Computed values

crystal & space group & system & functional & calculated minimum direct energy gap [eV] \\
\hline
SnC & P6$_3$mc & +1.6% uniaxial strain along [11-20], other dimensions held & LDA & 0.859 \\